Crystal	Space group	System	Theory	Remark	Ir local moment for q = +4 (PAW sphere) [μ_B]
rhombohedral Pb2ZrTiO6 (lead zirconate titanate 50/50)	R3m, rhombohedral	Ir_Ti center	r²SCAN	the spin is unsure; this charge state isn't settled	0.73